First-principles data

GeTi2SnO6 (P4/mmm)
functional: MACE-MPA-0 (machine-learned potential)
elastic constant C44: 60.97 GPa